Computed values

- La3BiO (space group R-3m, no. 166), boron atom occupying an oxygen lattice site (B(O)), 1 out of 7: HSE06 density of states within about 0.4 eV of the Fermi level 0.792 states/eV per atom
- Ti2V2AlN3 (space group P63/mmc), O substituting for N (next to 6 Ti), 5.56% O: HSE06 density of states within about 0.4 eV of the Fermi level 0.379 states/eV per atom
- CaCuSb (space group P63/mmc, no. 194): r2SCAN density of states within about 0.4 eV of the Fermi level 0.187 states/eV per atom
- ZrIr6Al5 (space group Cmmm, no. 65): OFR2 density of states within about 0.4 eV of the Fermi level 0.272 states/eV per atom
- Ag2Zn2Sn (space group P4/mbm, no. 127): PBEsol density of states within about 0.4 eV of the Fermi level 0.299 states/eV per atom
- Mg3Sc2Au2Zn (space group P-4m2): PBEsol density of states within about 0.4 eV of the Fermi level 0.493 states/eV per atom
- Ru2Co3Ni2 (space group Cm, no. 8), neutral cobalt on the nickel site (Co(Ni)) (next to 6 Co, 2 Ni and 4 Ru), 28-atom supercell: r2SCAN density of states within about 0.4 eV of the Fermi level 0.993 states/eV per atom, spin polarisation near the Fermi level -32.31 %, net spin moment of the cell 40.68 μB, largest spin moment on one atom 2.085 μB
- Mn3SnN (space group Pm-3m, no. 221), carbon atom occupying a nitrogen lattice site (C(N)), 1 out of 7: AM05 density of states within about 0.4 eV of the Fermi level 0.936 states/eV per atom, spin polarisation near the Fermi level -24.27 %, net spin moment of the cell 17.87 μB, largest spin moment on one atom 0.908 μB
- BaAlP2O8 (space group P-3m1), neutral O vacancy (4-fold site), 36-atom cell: PBEsol density of states within about 0.4 eV of the Fermi level 0.395 states/eV per atom
- Fe3Te4 (space group R-3, no. 148): GAM density of states within about 0.4 eV of the Fermi level 0.834 states/eV per atom, spin polarisation near the Fermi level -21.15 %, largest spin moment on one atom 2.615 μB
- hcp iron (space group P63/mmc, no. 194), scandium substitutional (Sc(Fe)), 1 out of 36: PBEsol (remark: doubtful: it relaxed to a cell whose proportions differ from the given one's by over 8%) density of states within about 0.4 eV of the Fermi level 1.256 states/eV per atom, spin polarisation near the Fermi level -1.52 %, net spin moment of the cell 2.689 μB, largest spin moment on one atom 1.032 μB
- Nb2RhAl3 (space group P63/mmc, no. 194), neutral aluminum vacancy (V(Al)), 36-atom supercell: HSE06 density of states within about 0.4 eV of the Fermi level 0.516 states/eV per atom
- CrCo5As (space group P4/mmm, no. 123), neutral arsenic vacancy (V(As)), 28-atom supercell: PBEsol (remark: doubtful) density of states within about 0.4 eV of the Fermi level 1.209 states/eV per atom, spin polarisation near the Fermi level -40.94 %, net spin moment of the cell 9.963 μB, largest spin moment on one atom 0.989 μB
- MnAu2 (space group Pnma, no. 62), neutral manganese vacancy (V(Mn)), 24-atom supercell: PBEsol density of states within about 0.4 eV of the Fermi level 0.507 states/eV per atom, spin polarisation near the Fermi level -3.54 %, net spin moment of the cell 4.205 μB, largest spin moment on one atom 4.011 μB
- MgMoPd6 (space group P4/mmm, no. 123), neutral palladium vacancy (V(Pd)) (next to 2 Mg, 2 Mo and 8 Pd), 32-atom supercell: PBEsol density of states within about 0.4 eV of the Fermi level 0.606 states/eV per atom
- Sr2AgGeSi2 (space group Fmmm), Ga substituting for Si, 1 in 8: rSCAN density of states within about 0.4 eV of the Fermi level 0.247 states/eV per atom
- Sr3LiPd3 (space group Cmcm, no. 63): PBEsol density of states within about 0.4 eV of the Fermi level 0.420 states/eV per atom, shear modulus (Hill average) 20.32 GPa, Young's modulus (Hill average) 53.07 GPa, highest zone-centre vibration of the computed cell 369.9 cm⁻¹, Poisson's ratio (Hill average) 0.306, longitudinal speed of sound in a polycrystal 3.566 km/s
- VCrIrSi (space group F-43m, no. 216), indium atom occupying a silicon lattice site (In(Si)), 12.5% In doping: HSE06 density of states within about 0.4 eV of the Fermi level 0.318 states/eV per atom
- Ni2AuCuN (space group P4/mmm, no. 123): r2SCAN density of states within about 0.4 eV of the Fermi level 0.558 states/eV per atom
- TaNb3Ga2 (space group Amm2, no. 38): N12 density of states within about 0.4 eV of the Fermi level 0.865 states/eV per atom, energy of mixing from Nb2Ga and Ta2Ga in the I4/mmm structure 1.100 meV/atom
- Si2CGe (space group Cm, no. 8), neutral silicon vacancy (V(Si)) (site 8 of 8), 48-atom supercell: HSE12s density of states within about 0.4 eV of the Fermi level 0.114 states/eV per atom
- CaFe4Al8 (space group C2/m), neutral N interstitial, 26-atom cell: PBEsol density of states within about 0.4 eV of the Fermi level 0.575 states/eV per atom, spin polarisation near the Fermi level -17.49 %, net spin moment of the cell 9.696 μB, largest spin moment on one atom 1.387 μB
- Zr3Ir4 (space group R-3, no. 148), palladium atom occupying an iridium lattice site (Pd(Ir)) (14-fold site), 1 out of 16: BEEF-vdW density of states within about 0.4 eV of the Fermi level 0.613 states/eV per atom
- Ba2RhCu2 (space group R-3m), Zn substituting for Cu, 1 in 14: PBEsol density of states within about 0.4 eV of the Fermi level 0.853 states/eV per atom
- CaLaRu2Sn2 (space group P4mm, no. 99): HSE06 density of states within about 0.4 eV of the Fermi level 0.398 states/eV per atom
- Sc2Ru3Co (space group R-3m, no. 166), iron atom occupying a cobalt lattice site (Fe(Co)), 1 out of 4: HSE06 density of states within about 0.4 eV of the Fermi level 0.479 states/eV per atom, spin polarisation near the Fermi level -19.90 %, net spin moment of the cell 3.617 μB, largest spin moment on one atom 3.240 μB
- LaNiIn (space group P31m, no. 157), cadmium atom occupying an indium lattice site (Cd(In)), 1 out of 9: HSE06 density of states within about 0.4 eV of the Fermi level 0.561 states/eV per atom
- CaPtAuAl2 (space group P4/nmm), neutral Au-on-Ca antisite, 30-atom cell: HSE06 density of states within about 0.4 eV of the Fermi level 0.387 states/eV per atom
- Sr3MgAg8 (space group Cm), neutral Ag vacancy (site 2 of 4), 36-atom cell: HSE06 density of states within about 0.4 eV of the Fermi level 0.414 states/eV per atom
- Ba3Cu3Si2 (space group R-3m, no. 166), neutral silicon vacancy (V(Si)), 32-atom supercell: r2SCAN density of states within about 0.4 eV of the Fermi level 0.488 states/eV per atom
- SmRu3B2 (space group P6/mmm, no. 191), lanthanum atom occupying a samarium lattice site (La(Sm)), 1 out of 6: PBEsol density of states within about 0.4 eV of the Fermi level 1.497 states/eV per atom, spin polarisation near the Fermi level 56.68 %, net spin moment of the cell 24.44 μB, largest spin moment on one atom 5.389 μB
- CoCu2Al2 (space group R3m), In substituting for Al (next to 9 Al and 3 Co), 1 in 14: r2SCAN density of states within about 0.4 eV of the Fermi level 0.447 states/eV per atom, spin polarisation near the Fermi level -31.91 %, net spin moment of the cell 10.63 μB, largest spin moment on one atom 1.723 μB